Computed values

InN6Sc3Y2 (Pmm2, No. 25), neutral vacancy on the scandium sublattice (site 3 of 3), 24-atom cell / r2SCANh (remark: doubtful: the moment doesn't fit the electron count, so bands are partly filled on this k-mesh) / calculated widest gap near the Fermi level: 1.281 eV / calculated gap between filled and empty levels: 0.000 eV / net spin moment of the cell: 1.5 μB / largest spin moment on one atom: 0.425 μB
CaZn2GaSi (I-4m2), (100) surface, 4.0 Å film / mBEEF (remark: doubtful) / density of states within about 0.2 eV of the Fermi level: 0.389 states/eV per atom
AlB2-type B2Cr (P6/mmm, No. 191), aluminum substitutional on chromium, 12.5% Al / DFT-r2SCAN / lattice constant a: 2.974 Å / lattice constant c: 3.083 Å / mean distance from the doped site to its 12 nearest neighbours: 2.313 Å / change in volume per atom: 0.470 %
Al4AsInP4 (R3m, No. 160) / DFT-r2SCAN / hole mass (harmonic mean over directions): 0.367 m_e
Co4Hf5Zn (P4/mmm, No. 123), (110) facet, 8.9 Å film / HISS (remark: doubtful) / work function: 4.13 eV
Mg2Zn4SSe5 (P3m1), neutral Zn-on-Mg antisite (site 1 of 2), 48-atom cell, from the pure elements / MACE-MPA-0 (machine-learned potential) / defect formation energy: 1.05 eV
TiRu3P2 (Pmc21), (110) surface, 9.8 Å film / DFT-PBEsol / surface energy: 2.52 J/m2
Ge2Ru3Ta, slab cut parallel to the (101) plane, about 11 Å thick (on the ordered crystal's own axes), with Ni for the outermost Ru / DFT-r2SCAN / density of states within about 0.2 eV of the Fermi level: 0.508 states/eV per atom
Be2Cd3Hg5S2Te8 (Pm, No. 6) / DFT-r2SCAN / density: 6.588 g/cm³ / mean distance to the nearest neighbour: 2.634 Å / lattice constant a: 7.645 Å / lattice constant b: 4.428 Å / lattice constant c: 18.36 Å / β of the conventional cell: 97.86 °
CuO6Y3 (P-1, No. 2), (110) facet, 8.6 Å film / HISS / electron affinity: 4.08 eV
O6SrTa2, slab cut parallel to the (010) plane, about 8 Å thick (on the ordered crystal's own axes) / DFT-PBEsol / lattice constant a: 7.534 Å / lattice constant b: 9.974 Å / mean distance to the nearest neighbour: 1.923 Å / height between the outermost atoms: 6.236 Å
Al2As3In (P1, No. 1), neutral antisite aluminum on the indium sublattice (site 2 of 2), 24-atom cell / DFT-HSE06 / calculated widest gap near the Fermi level: 1.910 eV / calculated gap between filled and empty levels: 1.910 eV
Ag4Ta (I4/m, No. 87) / DFT-HSE06 / density of states within about 0.4 eV of the Fermi level: 0.549 states/eV per atom
Sb2Se2Te (R-3m, No. 166), aluminum substitutional on antimony, 1 in 26 / MACE-MPA-0+D3(BJ) (machine-learned potential) / substitution energy: -0.76 eV
Au5Cu7 (C2/m, No. 12), neutral vacancy on the copper sublattice (site 1 of 4), 36-atom cell / DFT-HSE06 / density of states within about 0.4 eV of the Fermi level: 0.225 states/eV per atom
Pd4Ni, (001) film, about 9 Å thick ({100} on the underlying cubic axes), with Pt for the outermost Pd / SCAN+rVV10 / density of states within about 0.2 eV of the Fermi level: 1.133 states/eV per atom / spin polarisation near the Fermi level: -42.79 % / largest spin moment on one atom: 1.051 μB
Ir7Rh3 (C2/m, No. 12), (010) facet, 3.8 Å film / DFT (LDA) (remark: doubtful: it includes the strain energy of another functional's geometry) / surface energy: 3.76 J/m2
Fe6Ge4HfSi2 (P6/mmm, No. 191), cobalt substitutional on iron, 1 in 18 / SevenNet-0 (machine-learned potential) / substitution energy: -0.08 eV
Al16Ni7Ti6 (Fm-3m, No. 225), neutral antisite nickel on the titanium sublattice, 29-atom cell / BLYP / density of states within about 0.4 eV of the Fermi level: 0.511 states/eV per atom
Ba6Mg7 (R-3m, No. 166), neutral vacancy on the barium sublattice (14-fold site), 26-atom cell, Mg-rich / PET-OMat-S (machine-learned potential) / defect formation energy: 0.74 eV
CoPtNi3 (R3m), (11-20) surface, 5.1 Å film / DFT-PBEsol / surface energy: 2.43 J/m2
BaSb3 (C2/m, No. 12), phosphorus substitutional on antimony (3-fold site), 1 in 24 / DFT-HSE06 / substitution energy: 0.29 eV
F6Li2Nb (P-31m, No. 162) / DFT (LDA) / calculated band gap: 0.00 eV
Au4Fe (I4/mmm, No. 139), (101) facet, 8.4 Å film / DFT-r2SCAN / work function: 4.97 eV
Ba2In2O5 (C2/m, No. 12), magnesium substitutional on indium, 1 in 8 / DFT-HSE06 / substitution energy: -0.41 eV
MgCuAs (P3m1), (11-20) surface, 6.2 Å film / HSE12s (remark: doubtful: it includes the strain energy of another functional's geometry) / surface energy: 0.64 J/m2
C4LaN8RbSi (I-4, No. 82), neutral vacancy on the nitrogen sublattice (3-fold site), 30-atom cell / DFT-HSE06 / mean outward shift of the defect site's first shell of neighbours: -0.749 Å / largest shift of a host atom: 0.854 Å
BaMgSi (Pnma, No. 62), (010) facet, 7.1 Å film / DFT-HSE06 / ionization energy: 3.11 eV
AlN6Sc4Y (C2/m, No. 12) / DFT-r2SCAN / calculated widest gap near the Fermi level: 0.635 eV / calculated gap between filled and empty levels: 0.635 eV
Zr6C3N (C2) / DFT-HSE06 / volume: 15.3 Å³/atom
Ni2RhTa (Amm2, No. 38), neutral vacancy on the nickel sublattice (site 1 of 3), 32-atom cell, from the pure elements / MACE-MPA-0 (machine-learned potential) / defect formation energy: 1.75 eV
Au4MnY (P4/mmm, No. 123), (110) facet, 5.0 Å film / DFT-HSE06 / net moment: 0.80 μB/atom